Computed values

TiMo intermetallic (Cmmm) ([001] axis strained uniaxially by +1%) was studied in GGA-PBE, where its density of states N(E) averaged over approximately E_F ± 0.2 eV equals 1.288 states/eV per atom, its Fermi velocity averaged over the Fermi surface equals 4.202 10⁵ m/s, its energy difference ΔE with respect to the unstrained lattice equals 1.056 meV per atom and its σ_uniaxial (tensile > 0) equals 1.299 GPa.